DFT results

DFT-r2SCAN run on Mn4GaAl, (100) film, about 8 Å thick ({110} on the underlying tetragonal axes) (remark: doubtful) finished: workfunction = 4.6 eV
r2SCAN+D3(BJ) run on HgS (space group P42/mnm), (100) surface, 14.3 Å film finished: valence band maximum below the vacuum level = 5.7 eV; vs measured: HgS (phase not stated): ionisation energy 5.9 eV (photoelectric threshold)
DFT-PBEsol run on (100)-oriented B19 RhMo surface, thickness t = 8.8 Å finished: workfunction = 4.8 eV
DFT-r2SCAN run on (001)-oriented Zn5Rh6B surface (space group Immm), thickness t = 12.2 Å finished: workfunction = 4.7 eV
DFT-r2SCAN run on PtFe4Hf (space group F-43m), neutral Pt-on-Fe antisite, 24 atoms/cell finished: mean outward relaxation of the nearest neighbours around the defect = 0.070 Å, maximum host-atom displacement Δr_max = 0.089 Å
DFT-r2SCAN run on Pt2NbTaSi2 (space group Pmn21) finished: E_f = -0.8 eV/atom
DFT-r2SCAN run on (010)-oriented Sn3Si6C surface (space group Imm2), thickness t = 3.9 Å finished: valence band maximum below the vacuum level = 4.9 eV
MACE-MPA-0 (machine-learned potential) run on (001)-oriented ZnTi2O surface (space group Cmcm), thickness t = 10.3 Å finished: surface formation energy = 1.3 J/m2